Q: What does r2SCAN with HSE06 band edges give for a samarium vacancy defect in Li3SmSb2 (P-3m1) (remark: further charges may be stable; 4f levels left out)?
A: The transition level above valence band (0/-1) is 0.00 eV, the transition level below conduction band (0/-1) is 0.07 eV, the transition level above valence band (-1/-2) is 0.02 eV, the transition level below conduction band (-1/-2) is 0.06 eV, the transition level above valence band (-2/-3) is 0.04 eV and the transition level below conduction band (-2/-3) is 0.03 eV.

Task: estimate the r2SCAN with HSE06 band edges result for substitutional Na on the Zr site in ordered Hf$_{0.5}$Zr$_{0.5}$O$_{2}$ (P2$_{1}$).
Answer: transition level above valence band (-1/-2) 1.30 eV, transition level below conduction band (-1/-2) 4.40 eV, transition level above valence band (-2/-3) 1.40 eV and transition level below conduction band (-2/-3) 4.31 eV